Simulation summary

Calculations on hexagonal Ca₂Sc₂CAs₂ in P6̄m2 with HSE06 yield a computed smallest direct gap of 0.178 eV.
Calculations on tetragonal CoNiCu in I4mm with PBE yield a density of states within about 0.2 eV of the Fermi level of 0.845 states/eV per atom, a mean Fermi velocity of 3.311 10⁵ m/s, a spin polarisation near the Fermi level of -64.12 % and a largest spin moment on one atom of 1.669 μB.